With BEEF-vdW on rescaled rev-vdW-DF2 geometries, we obtain for a subsurface O interstitial at the Ir(211) stepped surface (1.4 O atoms/nm², lowest-energy site within 2.15 Å below the surface) (remark: the same calculation in rev-vdW-DF2 missed its lab check on pure metals) an O absorption energy relative to H2O(g) − H2(g) (negative if exothermic) of 3.82 eV and a relative energy vs. surface O of 3.91 eV.
With rev-vdW-DF2, we obtain for subsurface interstitial Cl under the Si-terminated IrSi(011) surface (axes b < a < c, 1.3 Cl atoms/nm², most stable site up to 2.15 Å deep) (remark: this method missed its lab check on pure metals; a host atom moved far off its site; metastable, as a structure with a displaced host atom lies over 1 eV lower) a formation energy of absorbed chlorine from HCl(g) with ½ H2(g) as byproduct (negative means exothermic) of 4.98 eV and a relative energy vs. surface Cl of 6.35 eV.
With rev-vdW-DF2, we obtain for δ-Ni2Si(100), Ni termination, with B in a subsurface interstitial site (lattice setting b < a < c, 1.9 × 10¹⁴ B atoms/cm², most stable site at depth 2.15–4.3 Å) (remark: this method missed its lab check on pure metals; the clean slab may be magnetic; a host atom moved far off its site; metastable, as a structure with a displaced host atom lies lower) a ΔE_abs for BH3(g) → B(abs) + 3/2 H2(g) (negative if exothermic) of 0.57 eV.
Calculations on subsurface interstitial O under the stepped Rh(211) surface (1.4 O atoms/nm², most stable site up to 2.15 Å deep) with RPBE on rescaled rev-vdW-DF2 geometries (remark: the same calculation in rev-vdW-DF2 missed its lab check on pure metals) yield an O absorption energy relative to H2O(g) − H2(g) (negative if exothermic) of 2.74 eV and a relative energy vs. surface O of 2.48 eV.